Computed values

According to r2SCAN, the V_Ti–I complex in orthorhombic TiSi<sub>2</sub> (Fddd) (I next to 4 Ti and 10 Si, one Si atom moved from its own site to a site of Ti) (remark: rough, from a coarse k-mesh) has a trace of the relaxation volume tensor of 15.4 Å³. According to r2SCAN, substitutional magnesium on the aluminum site neighboring a copper interstitial in α-Al<sub>2</sub>O<sub>3</sub> (R-3c) (in its lowest form at each charge) (remark: not checked against measurements) has a relaxation volume in charge state 0 of 13.6 Å³, a rate of change of formation energy with (001) in-plane biaxial tensile strain at charge 0 of -234 meV/% and a strain derivative of the defect formation energy under uniaxial tension along [100], charge state 0 of -82 meV/%. At the DD-r2SCAN level, a sulfur-vacancy complex in cubic C (Fd-3m) (in its lowest form at each charge) shows a charge-state -2 relaxation volume, Fermi level pinned to the valence band edge of 4.5 Å³, a V<sub>rel</sub> (q = -2, E<sub>F</sub> = CBM) of 2.8 Å³, a dΔE_f/dε for (001) in-plane biaxial strain (positive in tension), q = -2, ε<sub>F</sub> = 0 at the VBM of -235 meV/%, a dE_f/dε for uniaxial stress ∥ [110] (ε > 0 in tension, q = -2, E<sub>F</sub> = E<sub>VBM</sub>, min. over orientations) of -204 meV/% and a max. dE_f/dε over orientations (uniaxial stress ∥ [110], tensile ε > 0, q = -2, E<sub>F</sub> = E<sub>VBM</sub>) of -29 meV/%. According to DD-r2SCAN, substitutional germanium on the gallium site neighboring substitutional zinc on the gallium site in wurtzite GaN (P6<sub>3</sub>mc) (in its lowest form at each charge) (remark: not checked against measurements) has a relaxation volume in charge state 0 of 0.4 Å³, a rate of change of formation energy with (001) in-plane biaxial tensile strain at charge 0 of -10 meV/%, a rate of change of the formation energy with uniaxial-stress tensile strain along [100], q = 0, lowest value over orientations of -8 meV/% and a rate of change of the formation energy with uniaxial-stress tensile strain along [100], q = 0, highest value over orientations of -1 meV/%. According to r2SCAN, an iodine interstitial in cubic TaC (Fm-3m) (most stable site, I takes a site of C and pushes that atom out, I next to 6 Ta and 12 C, host C displaced off the lattice sites) (remark: rough, from a coarse k-mesh) has a trace of the relaxation volume tensor of 33.4 Å³. At the DD-r2SCAN level, Sr on La's site next to interstitial H in rhombohedral LaAlO3 (R-3c) (in its lowest form at each charge) (remark: rough, as the host's stress is far from linear; depends on the cell's size; not checked against measurements) shows a charge-state +1 relaxation volume, Fermi level pinned to the valence band edge of 4.2 Å³ and a V<sub>rel</sub> (q = +1, E<sub>F</sub> = CBM) of 2.9 Å³. According to r2SCAN, Ge interstitial at the perfect screw (0°) dislocation in cubic Ge (Fd-3m) (Burgers vector 1/2⟨110⟩, line along ⟨110⟩, core structure: glide set, reconstructed with a double period, one defect per 16.1 Å of line) has a ΔV<sub>rel</sub> (bulk, q = 0) of 23.7 Å³. At the r2SCAN level, a silicon-on-nitrogen antisite neighboring substitutional titanium on the silicon site in beta-Si<sub>3</sub>N<sub>4</sub> (in its lowest form at each charge) (remark: not checked against measurements) shows a relaxation volume in charge state 0 of 5.4 Å³. At the r2SCAN level, substitutional nitrogen on the oxygen site neighboring substitutional zinc on the gallium site in beta-Ga<sub>2</sub>O<sub>3</sub> (in its lowest form at each charge) (remark: the pair may not be bound; not checked against measurements) shows a charge-state -2 relaxation volume, Fermi level pinned to the valence band edge of 8.9 Å³, a V<sub>rel</sub> (q = -2, E<sub>F</sub> = CBM) of -5.5 Å³, a dΔE_f/dε for (001) in-plane biaxial strain (positive in tension), q = -2, ε<sub>F</sub> = 0 at the VBM of -162 meV/% and a strain derivative of the defect formation energy under uniaxial tension along [100], charge state -2, Fermi level at the VBM of -48 meV/%. According to PBEsol, a chromium-vacancy complex in fcc Ag (in the lowest form on its migration path) (remark: a rival form or path lies close; this method missed its lab check) has a trace of the relaxation volume tensor of -6.4 Å³. According to DD-r2SCAN, S on P's site in zinc-blende InP (F-43m) (in its lowest form at each charge) has a charge-state +1 relaxation volume, Fermi level pinned to the valence band edge of 2.5 Å³, a V<sub>rel</sub> (q = +1, E<sub>F</sub> = CBM) of 16.6 Å³, a dΔE_f/dε for (001) in-plane biaxial strain (positive in tension), q = +1, ε<sub>F</sub> = 0 at the VBM of -10 meV/% and a strain derivative of the defect formation energy under uniaxial tension along [110], charge state +1, Fermi level at the VBM of -5 meV/%. At the r2SCAN level, substitutional boron on the magnesium site neighboring substitutional scandium on the magnesium site in periclase (MgO) (in its lowest form at each charge) (remark: not checked against measurements) shows a charge-state +1 relaxation volume, Fermi level pinned to the valence band edge of 5.9 Å³ and a V<sub>rel</sub> (q = +1, E<sub>F</sub> = CBM) of 15.7 Å³. According to r2SCAN, Mg on Sc's site next to a vacancy of Sc in cubic Sc2O3 (Ia-3) (in its lowest form at each charge) (remark: the spin is unsure; not checked against measurements) has a relaxation volume in charge state 0 of 1.4 Å³, a (dE_f/dε_∥)_min over orientations, (001) biaxial strain, tension positive, q = 0 of -49 meV/%, a maximum dE_f/dε over defect orientations for biaxial tensile strain in the (001) plane, charge state 0 of 26 meV/%, a rate of change of the formation energy with uniaxial-stress tensile strain along [110], q = 0, lowest value over orientations of -68 meV/% and a rate of change of the formation energy with uniaxial-stress tensile strain along [110], q = 0, highest value over orientations of 88 meV/%. According to r2SCAN, interstitial Ga in wurtzite BeO (P63mc) (in the lowest form on its migration path) (remark: a rival form or path lies close; not checked against measurements) has a charge-state +1 relaxation volume, Fermi level pinned to the valence band edge of 20.5 Å³ and a V<sub>rel</sub> (q = +1, E<sub>F</sub> = CBM) of 28.4 Å³. At the r2SCAN level, the V_O–He complex in tetragonal IrO<sub>2</sub> (P4<sub>2</sub>/mnm) (He next to 5 O and 2 Ir) (remark: rough, from a coarse k-mesh) shows a trace of the relaxation volume tensor of -0.5 Å³. At the PBEsol level, interstitial Ag in BN (F-43m) (in the lowest form on its migration path) (remark: not checked against measurements) shows a relaxation volume in charge state 0 of 23.8 Å³. At the r2SCAN level, substitutional cadmium on the calcium site neighboring a calcium vacancy defect in α-CaF<sub>2</sub> (in the lowest form on its migration path) (remark: a rival form or path lies close; an unsure charge correction; not checked against measurements) shows a charge-state -2 relaxation volume, Fermi level pinned to the valence band edge of 15.7 Å³ and a V<sub>rel</sub> (q = -2, E<sub>F</sub> = CBM) of -5.8 Å³. At the r2SCAN level, substitutional tungsten on the indium site neighboring the oxygen self-interstitial in cubic In<sub>2</sub>O<sub>3</sub> (in its lowest form at each charge) (remark: not checked against measurements) shows a charge-state +3 relaxation volume, Fermi level pinned to the valence band edge of 7.6 Å³, a V<sub>rel</sub> (q = +3, E<sub>F</sub> = CBM) of 23.8 Å³, a biaxial strain coefficient of the defect formation energy ((001) plane, tensile positive), lowest value over all orientations, charge state +3, Fermi energy at the valence-band edge of -105 meV/%, a largest (most positive) strain derivative of the formation energy among defect orientations, (001) biaxial tension, charge state +3, Fermi level at the valence band maximum of -45 meV/%, a dE_f/dε for uniaxial stress ∥ [110] (ε > 0 in tension, q = +3, E<sub>F</sub> = E<sub>VBM</sub>, min. over orientations) of -60 meV/% and a max. dE_f/dε over orientations (uniaxial stress ∥ [110], tensile ε > 0, q = +3, E<sub>F</sub> = E<sub>VBM</sub>) of -4 meV/%. At the HSE06 level, Sb on Sn's site next to a vacancy of O in rutile SnO2 (P42/mnm) (in its lowest form at each charge) (remark: the pair may not be bound; not checked against measurements) shows a charge-state +3 relaxation volume, Fermi level pinned to the valence band edge of 0.9 Å³, a V<sub>rel</sub> (q = +3, E<sub>F</sub> = CBM) of 27.3 Å³, a dΔE_f/dε for (001) in-plane biaxial strain (positive in tension), q = +3, ε<sub>F</sub> = 0 at the VBM of 21 meV/% and a strain derivative of the defect formation energy under uniaxial tension along [100], charge state +3, Fermi level at the VBM of 4 meV/%. According to HSE06, Al on Ge's site next to Si on Ge's site in rutile GeO2 (P42/mnm) (in its lowest form at each charge) (remark: not checked against measurements) has a charge-state -1 relaxation volume, Fermi level pinned to the valence band edge of -4.8 Å³, a V<sub>rel</sub> (q = -1, E<sub>F</sub> = CBM) of -13.2 Å³, a dΔE_f/dε for (001) in-plane biaxial strain (positive in tension), q = -1, ε<sub>F</sub> = 0 at the VBM of 68 meV/% and a strain derivative of the defect formation energy under uniaxial tension along [100], charge state -1, Fermi level at the VBM of 19 meV/%. According to HSE06, substitutional phosphorus on the carbon site neighboring substitutional scandium on the silicon site in 4H-SiC (in its lowest form at each charge) (remark: not checked against measurements) has a charge-state +1 relaxation volume, Fermi level pinned to the valence band edge of 19.5 Å³, a V<sub>rel</sub> (q = +1, E<sub>F</sub> = CBM) of 19.8 Å³, a dΔE_f/dε for (001) in-plane biaxial strain (positive in tension), q = +1, ε<sub>F</sub> = 0 at the VBM of -664 meV/%, a dE_f/dε for uniaxial stress ∥ [100] (ε > 0 in tension, q = +1, E<sub>F</sub> = E<sub>VBM</sub>, min. over orientations) of -264 meV/% and a max. dE_f/dε over orientations (uniaxial stress ∥ [100], tensile ε > 0, q = +1, E<sub>F</sub> = E<sub>VBM</sub>) of -259 meV/%. At the DD-r2SCAN level, substitutional fluorine on the oxygen site neighboring substitutional lanthanum on the zirconium site in tetragonal ZrSiO<sub>4</sub> (I4<sub>1</sub>/amd) (in its lowest form at each charge) (remark: not checked against measurements) shows a relaxation volume in charge state 0 of 16.9 Å³, a rate of change of formation energy with (001) in-plane biaxial tensile strain at charge 0 of -309 meV/%, a rate of change of the formation energy with uniaxial-stress tensile strain along [100], q = 0, lowest value over orientations of -159 meV/% and a rate of change of the formation energy with uniaxial-stress tensile strain along [100], q = 0, highest value over orientations of -135 meV/%. According to HSE06, substitutional zirconium on the aluminum site neighboring substitutional zirconium on the aluminum site in wurtzite AlN (in its lowest form at each charge) (remark: not checked against measurements) has a charge-state +1 relaxation volume, Fermi level pinned to the valence band edge of 18.2 Å³, a V<sub>rel</sub> (q = +1, E<sub>F</sub> = CBM) of 25.2 Å³, a dΔE_f/dε for (001) in-plane biaxial strain (positive in tension), q = +1, ε<sub>F</sub> = 0 at the VBM of -311 meV/%, a dE_f/dε for uniaxial stress ∥ [100] (ε > 0 in tension, q = +1, E<sub>F</sub> = E<sub>VBM</sub>, min. over orientations) of -124 meV/% and a max. dE_f/dε over orientations (uniaxial stress ∥ [100], tensile ε > 0, q = +1, E<sub>F</sub> = E<sub>VBM</sub>) of -83 meV/%. According to r2SCAN, He trapped at a vacancy of Si in ZrSi2 (Cmcm) (the lowest of the inequivalent Si sites, He next to 4 Zr and 6 Si) (remark: rough, from a coarse k-mesh) has a trace of the relaxation volume tensor of -1.4 Å³. According to HSE06, substitutional titanium on the hafnium site neighboring a silicon vacancy defect in zircon-type HfSiO<sub>4</sub> (in its lowest form at each charge) (remark: not checked against measurements) has a charge-state -1 relaxation volume, Fermi level pinned to the valence band edge of 2.9 Å³ and a V<sub>rel</sub> (q = -1, E<sub>F</sub> = CBM) of -1.0 Å³. According to DD-r2SCAN, substitutional phosphorus on the silicon site neighboring a silicon vacancy defect in alpha-quartz SiO<sub>2</sub> (in its lowest form at each charge) (remark: depends on the cell's size; not checked against measurements) has a charge-state +1 relaxation volume, Fermi level pinned to the valence band edge of -16.0 Å³ and a V<sub>rel</sub> (q = +1, E<sub>F</sub> = CBM) of 4.7 Å³. At the HSE06 level, C on O's site next to Ge on Zr's site in monoclinic ZrO2 (P21/c) (in its lowest form at each charge) (remark: not checked against measurements) shows a charge-state -2 relaxation volume, Fermi level pinned to the valence band edge of 6.0 Å³, a V<sub>rel</sub> (q = -2, E<sub>F</sub> = CBM) of 7.1 Å³, a dΔE_f/dε for (001) in-plane biaxial strain (positive in tension), q = -2, ε<sub>F</sub> = 0 at the VBM of -124 meV/% and a strain derivative of the defect formation energy under uniaxial tension along [100], charge state -2, Fermi level at the VBM of -154 meV/%. According to r2SCAN, Au on Si's site next to Sn on Si's site in diamond cubic Si (Fd-3m) (in its lowest form at each charge) (remark: the spin is unsure) has a charge-state +1 relaxation volume, Fermi level pinned to the valence band edge of 13.8 Å³, a V<sub>rel</sub> (q = +1, E<sub>F</sub> = CBM) of 11.0 Å³, a biaxial strain coefficient of the defect formation energy ((001) plane, tensile positive), lowest value over all orientations, charge state +1, Fermi energy at the valence-band edge of -164 meV/%, a largest (most positive) strain derivative of the formation energy among defect orientations, (001) biaxial tension, charge state +1, Fermi level at the valence band maximum of 10 meV/%, a dE_f/dε for uniaxial stress ∥ [110] (ε > 0 in tension, q = +1, E<sub>F</sub> = E<sub>VBM</sub>, min. over orientations) of -128 meV/% and a max. dE_f/dε over orientations (uniaxial stress ∥ [110], tensile ε > 0, q = +1, E<sub>F</sub> = E<sub>VBM</sub>) of 15 meV/%. According to DD-r2SCAN, substitutional mercury on the gallium site in zinc-blende GaP (in its lowest form at each charge) (remark: not checked against measurements) has a charge-state -1 relaxation volume, Fermi level pinned to the valence band edge of 8.3 Å³, a V<sub>rel</sub> (q = -1, E<sub>F</sub> = CBM) of 11.1 Å³, a dΔE_f/dε for (001) in-plane biaxial strain (positive in tension), q = -1, ε<sub>F</sub> = 0 at the VBM of -54 meV/% and a strain derivative of the defect formation energy under uniaxial tension along [110], charge state -1, Fermi level at the VBM of -26 meV/%. According to r2SCAN, Hf on La's site next to Y on La's site in hexagonal La2O3 (P-3m1) (in its lowest form at each charge) (remark: not checked against measurements) has a relaxation volume in charge state 0 of -5.9 Å³. According to DD-r2SCAN, substitutional tellurium on the arsenic site neighboring an indium vacancy defect in CuAu-type InGaAs<sub>2</sub> (an ordered alloy, in its lowest form at each charge) (remark: the spin is unsure; not checked against measurements) has a relaxation volume in charge state 0 of -11.3 Å³, a rate of change of formation energy with (001) in-plane biaxial tensile strain at charge 0 of 125 meV/%, a min. dE_f/dε over orientations (uniaxial stress ∥ [100], tetragonal cell, tensile ε > 0, q = 0) of 53 meV/% and a strain coefficient of the formation energy (tension positive) for uniaxial loading along [100] of the tetragonal cell with free lateral relaxation, most positive over orientations, charge 0 of 70 meV/%. At the PBEsol level, substitutional lithium on the zinc site neighboring a zinc vacancy defect in zinc-blende ZnS (F-43m) (in the lowest form on its migration path) (remark: the pair may not be bound; not checked against measurements) shows a charge-state -3 relaxation volume, Fermi level pinned to the valence band edge of -9.5 Å³ and a V<sub>rel</sub> (q = -3, E<sub>F</sub> = CBM) of -35.8 Å³.